Simulation summary

Task: estimate the DFT (LDA) result for InGa$_{5}$TlSb$_{7}$ [R3m, #160].
Answer: V/N 29.8 Å³/atom

Q: What does LAK give for ScAgSe2 [P2/m] (remark: doubtful: it includes the strain energy of another functional's geometry)?
A: The formation enthalpy is -1.22 eV per atom.

Task: estimate the EAM (force field) result for Fe$_{4}$Co$_{5}$ [I4/mmm, #139].
Answer: V/N 11.3 Å³/atom

Task: estimate the DFT-HSE06 result for KTe [Pbam, #55].
Answer: calculated E$_{gap}$ 1.47 eV

Task: estimate the BLYP result for ScZrNi$_{4}$Al$_{2}$ [P$\bar{6}$m2, #187].
Answer: V/N 15.3 Å³/atom

Task: estimate the PET-OMAD-S (machine-learned potential) result for Ti$_{2}$PdN [R3m, #160].
Answer: C$_{44}$ 47.84 GPa, polycrystalline Poisson's ratio ν (Hill average) 0.326, v$_{L}$ (polycrystal) 6.293 km s⁻¹, transverse wave speed c$_{T}$ in a polycrystalline solid 3.195 km s⁻¹ and Debye temperature from elastic constants 461.2 K

Task: estimate the rVV10 result for PdGa$_{2}$S$_{4}$ [C2/m, #12] (in the FeGa$_{2}$S$_{4}$ lattice).
Answer: average nearest-neighbour interatomic distance 2.310 Å and average Pd-site bond length (6 nearest neighbors) 2.463 Å

Task: estimate the vdW-DF-cx result for SrCaCdAsP [Cmc2$_{1}$, #36].
Answer: formation enthalpy -1.07 eV per atom